Simulation summary

When BeO7Si2Sr2 (P-421m) is calculated with G0W0 with the Bethe-Salpeter equation (from r²SCAN) (remark: estimated for the indirect exciton, with the direct one at 7.58 eV), the calculated Eg^opt (G0W0+BSE) is 7.36 eV.